DFT-LDA predicts that CdPbBi₂ [I4̄2d] has a θD from the mean sound velocity of 118.9 K.